At the r2SCAN meta-GGA level, HfLi3CuZn (R3m) shows a ΔE_f of 0.1 eV per atom.